DFT results

Crystal & Space group & Method & Spectral width of the hyperbolic region [eV] & C*_ab & CIE L* & CIE a* & b* value & Minimum plasma energy over polarizations [eV] \\
\hline
hexagonal AlFeMn & P6_3/mmc & r2SCAN+rVV10 & 0.00 & 3 & 77 & 0.00 & 3 & 4.62 \\
Ba3Pd2Au3 & P-62m & DFT-r2SCAN & 0.00 & 7 & 69 & -1 & 7 & 2.52 \\
monoclinic Ni2Hf2P3 & C2/m & DFT-r2SCAN & 0.00 & 2 & 74 & 1 & 2.2 & 2.56 \\
monoclinic CoSc2Ge2 & C2/m & DFT-r2SCAN & 0.00 & 4 & 74 & -2 & 3 & 1.30 \\